Crystal  Symmetry  Case  Method  Formation energy [eV per atom]
FeLiNiO8V2  P-1, no. 2  -  r2SCAN+U  -2.08
AsCa3Tl  Cmcm, no. 63  -  r2SCAN  -0.82
BF5HNa  Pc, no. 7  -  r2SCAN  -2.78
AuKS2  C2/m, no. 12  -  r2SCAN  -0.66
IrRu5Si4  P4mm, no. 99  no spin  PBE  -0.45
Cr3F7  C2/m  -  r2SCAN+U  -2.80
CuMgNi3O5  C2/m  -  r2SCAN+rVV10  -1.47
As2BaMnNi  P4/nmm, no. 129  -  PBE  -0.66